First-principles data

HSE06 predicts that Cl on C's site next to interstitial O in 4H-SiC [P63mc] (4H polytype, charge 0, spin 1/2, on the quasi-cubic site of C, about Cs symmetry, nucleus: Si with 3 C at 1.85 Å, 1 Cl at 2.21 Å and 2 Si at 2.59 Å, with the most spin) has a net spin on the atom (in its Voronoi cell) of 0.337 electrons, a net s spin on the atom (in its PAW sphere) of 0.021 electrons, a net p spin on the atom (in its PAW sphere) of 0.133 electrons and a net d spin on the atom (in its PAW sphere) of 0.018 electrons.

r²SCAN with HSE06 band edges gives an interstitial Ta atom in c-silicon (growth conditions chosen to minimise the dopant's formation energy, Ta chemical potential -1.38 eV referenced to the element) (remark: a lower state may be missing; not checked against measurements) a formation energy with Fermi level at valence band top (charge +2) of 3.42 eV, a formation energy with Fermi level at valence band top (charge +1) of 3.77 eV, a formation energy with Fermi level at valence band top (charge 0) of 4.34 eV, a formation energy with Fermi level at valence band top (charge -1) of 5.35 eV and a formation energy with Fermi level in mid gap of 4.34 eV.

r²SCAN+rVV10 predicts that atomic H adsorbed on bare tetragonal SrTiO3(001), SrO-ended (0.83 adsorbates per nm²) (remark: a self-trapped state could be lower; the gap nearly closes, so it's sensitive to the cell and method; the real surface's reconstruction is left out; a bond of the surface opens) has a nonlocal dispersion term of the adsorption energy of 0.01 eV, a zero-point energy change on adsorption of 0.28 eV and a highest harmonic wavenumber of the adsorbate of 3681 cm-1.

r²SCAN+rVV10 gives one CO2 molecule in low-density amorphous SiO2 (at one cell's bottleneck, in a ring of 9 Si and 9 O atoms, centred 2.81 Å from the nearest atom of the undisturbed glass, closest contact O to O 2.72 Å, at the transition state) (remark: the glass is a bond-switching model) a harmonic wavenumber of the guest with the glass held still (7th highest mode) of 80 cm-1 and a harmonic wavenumber of the guest with the glass held still (8th highest mode) of 70 cm-1.

a collision-limit estimate on ωB97M-V//PBE0-D3(BJ) gives the gas-phase reaction NbCl4(NEtMe) → NbCl4 + NEtMe (remark: not checked against measurements; unsure, as CCSD(T) disagrees) a log10 of an upper bound on the high-pressure rate constant in s⁻¹ (200 °C) of -5.7, a log10 of an upper bound on the high-pressure rate constant in s⁻¹ (300 °C) of -1.3 and a log10 of an upper bound on the high-pressure rate constant in s⁻¹ (400 °C) of 1.8.

transition-state theory with Eckart tunneling on ωB97M-V//ωB97X-D3(BJ) predicts that the gas-phase ligand exchange SiBr4 + BH3 → SiHBr3 + BH2Br (remark: not checked against measurements) has a log10 of the rate constant in cm³ molecule⁻¹ s⁻¹ (100 °C, high-pressure limit) of -21.7, a log10 of the rate constant in cm³ molecule⁻¹ s⁻¹ (200 °C, high-pressure limit) of -19.8, a log10 of the rate constant in cm³ molecule⁻¹ s⁻¹ (300 °C, high-pressure limit) of -18.6 and a log10 of the rate constant in cm³ molecule⁻¹ s⁻¹ (400 °C, high-pressure limit) of -17.7.

scalar-relativistic r²SCAN gives a neutral Al atom interacting with a neutral Mo atom in vacuum (lowest state identified, negative values mean the molybdenum end is negative) a dipole moment (0.2 Å apart) of -2.19 D, a dipole moment (0.25 Å apart) of -2.78 D, a dipole moment (0.3 Å apart) of -2.94 D, a dipole moment (0.35 Å apart) of -2.61 D, a dipole moment (0.4 Å apart) of -2.29 D and a dipole moment (0.45 Å apart) of 1.20 D.

r²SCAN ΔSCF on r²SCAN+rVV10 geometries predicts that a C atom (bonded to H and 2 C; one of 3 alike) of intact adsorbed pyridine on amorphous Si3N4 with 4.3 NH2 and 4.3 NH per nm² (coverage 0.86 per nm²) (remark: its lab check passed, but had no case like this; one small patch, and a learned potential made the glass; the surface is metastable, as it has a lower form; less sure, as electrons probably drifted into a level that the hole pulls down) has a core-level C 1s binding energy (from the vacuum level of the adsorbate-free surface, calibrated to one measured line) of 289.71 eV.